At the the RPA on formation and cohesion (on r2SCAN's orbitals) level, SrZrNSF (Pmmn) shows a cohesive energy by the RPA of 5.79 eV per atom.
At the the RPA on formation and cohesion (on r2SCAN's orbitals) level, Ni5AlP (P4/mmm) shows a cohesive energy by the RPA of 4.43 eV per atom and a formation energy by the RPA of -0.45 eV per atom.
At the the RPA on formation and cohesion (on r2SCAN's orbitals) level, Zr4PtSi4 (P21/c) shows a cohesive energy by the RPA of 6.09 eV per atom.
According to the RPA on formation and cohesion (on r2SCAN's orbitals), Ga4As3P (P-43m) has a cohesive energy by the RPA of 3.29 eV per atom.
At the the RPA on formation and cohesion (on r2SCAN's orbitals) level, YMgIr (Pnma) shows a cohesive energy by the RPA of 4.98 eV per atom and a formation energy by the RPA of -0.69 eV per atom.
According to the RPA on formation and cohesion (on r2SCAN's orbitals), BeTiN2 (P-4m2) has a cohesive energy by the RPA of 5.50 eV per atom.
At the the RPA on formation and cohesion (on r2SCAN's orbitals) level, Ti2NiB3 (Pmmm) shows a cohesive energy by the RPA of 5.90 eV per atom.
At the the RPA on formation and cohesion (on r2SCAN's orbitals) level, rocksalt CaTe (Fm-3m) shows a cohesive energy by the RPA of 3.77 eV per atom and a formation energy by the RPA of -1.89 eV per atom. As measured, CaTe (Fm-3m) has a cohesive energy of 662 kJ/mol (heats of formation) and a formation enthalpy of -272.1 kJ/mol.
According to the RPA on formation and cohesion (on r2SCAN's orbitals), ThCr2Si2-type BaRu2As2 (I4/mmm) has a cohesive energy by the RPA of 4.85 eV per atom.
According to the RPA on formation and cohesion (on r2SCAN's orbitals), NbCoB (P-62m) has a cohesive energy by the RPA of 6.13 eV per atom.
At the the RPA on formation and cohesion (on r2SCAN's orbitals) level, Sr2Sn (Pnma) shows a cohesive energy by the RPA of 2.85 eV per atom.
At the the RPA on formation and cohesion (on r2SCAN's orbitals) level, Mg2TiS4 (Cmmm) shows a cohesive energy by the RPA of 4.19 eV per atom.
At the the RPA on formation and cohesion (on r2SCAN's orbitals) level, Li2Sc3AsS4 (R-3m) shows a cohesive energy by the RPA of 4.71 eV per atom.
At the the RPA on formation and cohesion (on r2SCAN's orbitals) level, B4C (Cc) shows a cohesive energy by the RPA of 6.03 eV per atom and a formation energy by the RPA of -0.14 eV per atom. As measured, B4C (R-3m) has a cohesive energy of 3020 kJ/mol and a formation enthalpy of -17.1 kcal/mol (298 K).
At the the RPA on formation and cohesion (on r2SCAN's orbitals) level, Ca2In5Bi (Pbam) shows a cohesive energy by the RPA of 2.59 eV per atom.
According to the RPA on formation and cohesion (on r2SCAN's orbitals), Sc2ZrNi3Si3 (P-6m2) has a cohesive energy by the RPA of 5.24 eV per atom.